DFT results

At the r2SCAN level, ordered Sc0.5In0.5N [No. 156] (remark: doubtful: it includes the strain energy of another functional's geometry) shows a formation energy per atom of -1.1 eV/atom. At the PBEsol level, Sc2AlGaSiO8 [Cm] (+2% biaxial strain in the (010) plane, other dimensions held) shows a me* of 0.82 m0. According to LDA, Ir2PtNi [No. 156] (remark: doubtful: it includes the strain energy of another functional's geometry) has a formation energy per atom of 0.1 eV/atom. At the PBE+U level, Na11Li3Co2O9 [No. 143] shows a net magnetic moment μ of 0.2 μB/atom. At the MS2 level, 3C-carborundum [No. 216] (remark: doubtful: it includes the strain energy of another functional's geometry) shows a formation energy per atom of -0.3 eV/atom. In the lab, it shows a formation enthalpy of -65.3 kJ/mol (β, cubic, 298 K). At the BLYP level, Sr2GeVO6 [No. 164] (remark: doubtful: it includes the strain energy of another functional's geometry) shows a formation energy per atom of -2.3 eV/atom. At the PBEsol level, PtNi3Al4 [No. 146] (3 GPa) shows a lattice constant a of 6.546 Å, a unit cell dimension c of 8.062 Å, a density of 7.977 g cm⁻³, a mean distance to the closest neighbouring atom of 2.410 Å, a shortest Pt–X distance (X in the first shell) of 2.474 Å and a d_max from Pt to its first coordination shell of 2.865 Å. According to PBE, YSi2NbO8 [I-4m2] has a calculated Eg (direct) of 2.707 eV. According to PET-OMat-S (machine-learned potential), InGa3N3As [No. 8] has a Debye temperature from elastic constants of 389.9 K. At the PBE level, an atomically thin sheet of Sn3SSe5 (remark: doubtful) shows an electron affinity (EA) of 5.3 eV. At the PET-OMAD-S (machine-learned potential) level, InBiS2 [No. 156] (remark: without LO-TO splitting) shows a maximum zone-center phonon frequency (no LO-TO splitting) of 308 cm⁻¹. At the MACE-MPA-0 (machine-learned potential) level, ordered Sn0.5Ge0.5 [No. 69] (+3% (001) biaxial strain) shows a cell volume per atom of 24 Å³ per atom. According to PET-OMAD-S (machine-learned potential), Ge2Si [P-3m1] has a cell volume per atom of 22 Å³ per atom. At the PBEsol level, SrIn2Ag [No. 123] (under uniaxial strain of +1.5% in the [100] direction) shows a cell volume per atom of 25 Å³ per atom. At the MS2 level, tantalum(V) oxide [No. 65] shows a calculated band gap of 2.3 eV. When Ta2O5 (phase not stated) is measured, the band gap is 4.2 eV (300 K). According to r2SCAN, ZrNbCSi [No. 160] has a formation energy per atom of -0.6 eV/atom.